Computed values

fluorine at the (10$\bar{1}$2)[1$\bar{2}$10] symmetric tilt grain boundary in hcp ruthenium, one solute atom per 0.69 nm²; r2SCAN (remark: this method missed its lab check); energy change on moving the solute from a substitutional site in bulk Ru to the most stable segregation site: -1.14 eV
layer of I adatoms on the Mo/N-terminated β-Mo$_{2}$N(001) surface, 1.08 nm² cell; rev-vdW-DF2 (remark: not checked against measurements); adsorbate formation energy averaged over the layer, 0.9 nm⁻², with the chemical potential set by I2(g): -2.71 eV; adsorbate formation energy averaged over the layer, 1.9 nm⁻², with the chemical potential set by I2(g): -2.70 eV; adsorbate formation energy averaged over the layer, 2.8 nm⁻², with the chemical potential set by I2(g): -2.62 eV; adsorbate formation energy averaged over the layer, 3.7 nm⁻², with the chemical potential set by I2(g): -2.56 eV; adsorbate formation energy averaged over the layer, 4.6 nm⁻², with the chemical potential set by I2(g): -2.51 eV; adsorbate formation energy averaged over the layer, 5.6 nm⁻², with the chemical potential set by I2(g): -2.47 eV
bare α-Al2O3(0001), ordered monolayer of the phosphonic acid C11H25O3P (R-PO(OH)2 → RPO3H* + H*, R = undecyl, H* on a surface anion); BEEF-vdW on rev-vdW-DF2 geometries (remark: not checked against measurements; a small difference, which magnifies errors; at one density or more, protons moved, so the layer isn't quite the equation's product; at one density or more, includes a rearrangement of the surface); ΔE per added molecule (2.56 → 3.41 molecules/nm², ΔE < 0 favorable): -2.1 eV; ΔE per added molecule (3.41 → 5.11 molecules/nm², ΔE < 0 favorable): -2.1 eV
amorphous In-Ga-Zn-O (In:Ga:Zn = 3:1:2), O atom (neighbours Ga at 1.87 Å (which has 3 O), In at 2.06 Å (5 O), In at 2.15 Å (6 O); 3.54 Å from the defect) at an O vacancy holding one H (charge -1; as H on metal; the missing O was bonded to 2 In, 1 Ga and 1 Zn; nearest metals Ga at 1.9 Å, Zn at 1.9 Å, In at 2.1 Å, In at 2.3 Å and In at 3.7 Å); LAK ΔSCF on r2SCAN geometries (remark: not checked against measurements; a learned potential made the glass; metals trap two of the electrons, and in HSE06 such forms are almost never as stable as charge +1; without the cell's charged background, about 0.2 eV higher per unit of positive charge); O 1s XPS binding energy shift vs. the mean over O atoms in the defect-free film: -0.14 eV
amorphous GaZnO_x (Ga/Zn = 1/1), O atom (bonded to 1 Ga and 2 Zn at 1.85 to 1.97 Å), defect-free, quenched sample 2; HSE06 on r2SCAN geometries (remark: such values missed their lab check; a learned potential made the glass); C_Q(¹⁷O): 5.95 MHz
aqueous cleavage of the Sn-O bond of Sn(OH)3-OZn(OH)(H2O)2 (a cluster model of an oxide of In, Ga, Zn or Sn, such as IGZO or ITO) by F⁻, 3 further explicit waters, etchant at 1 mol/L, a path on which the metal first binds the new group; ωB97M-V/SMD//B3LYP-D4 (remark: this method missed its lab check; includes the metal's uptake of water; the metal may hold too few waters; forms with a further bridge, which can be much lower, were left out); Gibbs free energy of association of the separated reactants into the reactant complex at 25 °C: -81.4 kJ mol⁻¹; Gibbs free energy of the first transition state (Sn-F bond formation) relative to the separated reactants at 25 °C: -44.3 kJ mol⁻¹; G(intermediate) − G(separated reactants) at 25 °C (bond intact, new non-aqua ligand on the metal): -98.6 kJ mol⁻¹; Gibbs energy at 25 °C of the second transition state, where the tin–oxygen bond breaks, referenced to infinitely separated reactants: -42.1 kJ mol⁻¹; Gibbs free energy of the product complex relative to the separated reactants at 25 °C: -83.2 kJ mol⁻¹
amorphous HfO$_{2}$ surface bearing 6.7 OH groups per nm², reaction O-H* + MoOF4 → O-MoOF3* + HF, 1.19 nm² cell; HSE06-D3(BJ)//r2SCAN+rVV10 (remark: r2SCAN+rVV10 missed its lab check on barriers; includes a rearrangement of the surface; one patch of a glass that a learned potential made; the adsorbed molecule has a nearly broken bond; the products lie above the transition state; the saddle covers only part of the step); ΔE‡ (from the adsorbed state): 0.79 eV
Zr-doped rocksalt Al$_{0.75}$Sc$_{0.25}$N with Zr on 6.25% of cation sites and charge-compensating cation vacancies on 2.08%, stress-free, one quasi-random Al32Sc12Zr3N48 cell; r2SCAN+rVV10 (remark: this method missed its lab check); energy difference from the wurtzite phase, E − E$_{wurtzite}$: 119.2 meV per formula unit
amorphous In-Zn oxide (In:Zn = 1:3), Zn atom (bonded to 4 O at 1.90 to 2.05 Å) (the higher in coupling of 2 such), defect-free, quenched sample 3; LAK on r2SCAN geometries (remark: such values missed their lab check; a learned potential made the glass; the sign means little, as η is near 1); ⁶⁷Zn quadrupole coupling constant (C_Q): 16.8 MHz
Si-doped wurtzite Al$_{0.67}$Sc$_{0.33}$N with Si on 6.25% of cation sites and charge-compensating vacancies on 2.08% of cation sites, stress-free, one quasi-random Al28Sc16Si3N48 cell, uniform polarization reversal through the layered hexagonal structure; r2SCAN (remark: the same calculation in r2SCAN+rVV10 missed its lab check; real films switch at far lower fields); intrinsic coercive field from the maximum slope of the switching path, forward: 15.4 MV/cm; E$_{c}$,int from the path's maximum slope, backward direction: 18.3 MV/cm
3-atom Al cluster adsorbed on Si(111) whose top Si atoms each carry one CH$_{3}$, unreacted with the surface; r2SCAN+rVV10 (remark: this method missed its lab check); energy of the heaped or upright form less the flat-lying form: -0.02 eV
gas-phase reaction Mg(nacnac)2 → Mg(nacnac) + nacnac, nacnac: N,N'-dimethyl-2,4-pentanediiminato; a collision-limit estimate on ωB97M(2)//PBE0-D3(BJ) (remark: not checked against measurements); log10(k∞,max/s⁻¹) at 200 °C: -29.3; log10(k∞,max/s⁻¹) at 300 °C: -20.5; log10(k∞,max/s⁻¹) at 400 °C: -14.3
wurtzite AlN (space group P6$_{3}$mc, hexagonal), N-site vacancy, charge +2, spin 1/2, about C3v symmetry, nucleus: Al with 4 N at 1.86 to 1.93 Å, 5.1 Å from the atom with the most spin, mean of 3 alike; PBEsol on HSE06 geometries (remark: the isotropic part lacks core polarization); ²⁷Al Fermi contact coupling A$_{iso}$: 3.35 MHz; axial part b of the aluminum-27 hyperfine interaction (A∥ = A$_{iso}$ + 2b): 0.45 MHz
gaseous bis(cyclopentadienyl)ruthenium (RuCp2), C atom (bonded to H, 2 C and Ru; one of 10 alike), isolated molecule; r2SCAN+rVV10; d(C–H): 1.08 angstrom; bonded C–C distance: 1.43 angstrom; d(C–Ru): 2.18 angstrom
Pd$_{2}$Be (space group I4/mmm, tetragonal), (111) top surface, current in that plane and perpendicular to [1-10], single crystal with fully diffuse surfaces; r2SCAN + a Boltzmann size-effect model (remark: not checked against measurements; its bulk resistivity comes from a calculation that missed its lab check); resistivity of a 5 nm wide square wire at 295 K: 26.8 uOhm cm; resistivity of a 10 nm wide square wire at 295 K: 15.6 uOhm cm; resistivity of a 20 nm wide square wire at 295 K: 10.0 uOhm cm
free pair of neutral bromine and iodine atoms, lowest electronic state found, spin-unrestricted; scalar-relativistic ωB97M-V (remark: unlike r2SCAN's); excess of α over β electrons at an interatomic distance of 0.35 Å: 0.00; excess of α over β electrons at an interatomic distance of 0.5 Å: 4